Simulation summary

rhombohedral nickel cobalt germanide NiCo4Ge2 in R-3m, #166, +1.5% biaxial (0001) strain at constant perpendicular cell length | HSE06 hybrid DFT | DOS near E_F (about ±0.2 eV) 0.418 states/eV per atom | spin polarization P close to the Fermi level -47.62 % | max. atomic spin moment m_s 1.672 Bohr magnetons
rhombohedral copper indium tin oxide CuInSn2O6 in R3, #146, -4.5% strain applied along the [0001] axis | r²SCAN+D3(BJ) | DOS near E_F (about ±0.2 eV) 0.763 states/eV per atom
tetragonal Ir8Ni intermetallic in I4/mmm, #139, +0.75% strain applied along the [100] axis | HSEsol+SOC | DOS near E_F (about ±0.2 eV) 0.858 states/eV per atom
rhombohedral Ga3AsTe3 in R3m, #160, at 3 GPa | r2SCAN meta-GGA | DOS near E_F (about ±0.2 eV) 0.160 states/eV per atom
cubic hafnium gold fluoride HfAuF6 in Fm-3m, #225 | DFT-LDA | DOS near E_F (about ±0.2 eV) 0.709 states/eV per atom
tetragonal CoCu3Pt4 intermetallic in P4/mmm, #123 | r2SCAN meta-GGA | DOS near E_F (about ±0.2 eV) 0.704 states/eV per atom | spin polarization P close to the Fermi level -27.55 % | max. atomic spin moment m_s 2.225 Bohr magnetons
tetragonal copper zirconium phosphide CuZrP2 in P4/nmm, #129, at 3 GPa | DFT-LDA | DOS near E_F (about ±0.2 eV) 0.324 states/eV per atom
Fe6AlGaB in P-6, no spin | DFT-LDA | DOS near E_F (about ±0.2 eV) 1.772 states/eV per atom
In4Pd2GaAl in P-6m2 | HSEsol | DOS near E_F (about ±0.2 eV) 0.322 states/eV per atom
MnPd8 in I4/mmm, -1% biaxial strain in the (110) plane | r2SCAN meta-GGA | DOS near E_F (about ±0.2 eV) 0.867 states/eV per atom | spin polarization P close to the Fermi level -28.61 % | max. atomic spin moment m_s 4.250 Bohr magnetons | strain energy per atom 1.690 meV atom⁻¹ | ⟨σ_∥⟩ (tension positive) -1.761 GPa
tetragonal copper silicide Cu4Si in I4/m, #87, under uniaxial strain of +1% in the [110] direction, other dimensions fixed | r²SCAN+D3(BJ)-ATM | DOS near E_F (about ±0.2 eV) 0.244 states/eV per atom | strain energy per atom 0.940 meV atom⁻¹ | σ (uniaxial, tension positive) 2.608 GPa
Ru5Pt4 in I4/mmm | r²SCAN+SOC | DOS near E_F (about ±0.2 eV) 0.855 states/eV per atom